RPBE gives the F impurity in a Σ13 [001](510) symmetric tilt boundary of BCC W (1.3 solutes per nm² of boundary) (remark: the same calculation in r2SCAN missed its lab check) a min. E<sub>seg</sub>, E(most stable segregation site) − E(most stable site in bulk W) of -3.36 eV.